formula & symmetry & method & hole-band spin splitting [meV] & spin-splitting coefficient αVB [eV Å] & spin splitting of the conduction band [meV] & conduction-band spin-splitting coefficient α [eV Å] \\
\hline
RbAs2Se4 & P-1 & r²SCAN + spin-orbit coupling & 0.00 & 0.00 & 0.00 & 0.00 \\